Compound	Case	Theory	Remark	Band-center energy of the second-lowest V d level in the minority-spin conduction band, referenced to the VBM [eV]	E_bottom of the second-lowest minority-spin V d level in the CB measured from the VBM [eV]	Highest energy of the second-lowest minority-spin vanadium d level in the conduction band above the valence-band top [eV]	Occupancy of the second-lowest spin-minority V d band inside the conduction band [%]	V weight of the second-lowest minority-spin V d state in the conduction band [%]
InGaZnO4 (R3m) with V on 11.1% of the In sites (1.4×10²¹ cm⁻³)	crystal with Ga and Zn in separate layers, periodic array of neutral dopants, at the undoped r2SCAN lattice, site symmetry m, no spin-orbit coupling	TASK on r²SCAN geometries	not checked against measurements; another form is close in energy, and other methods may prefer it; the relaxation didn't fully converge	5.95	5.46	7.16	0.0	58
P-3m1 HfS2 doped with 6.2×10^20 cm^-3 V on Hf sites (4.17% substitution)	bulk layered material, ordered neutral dopants, lattice constants fixed at pristine r2SCAN+rVV10 values, SOC neglected	LAK on r²SCAN+rVV10 geometries	not checked against measurements	3.04	2.88	3.25	0.0	38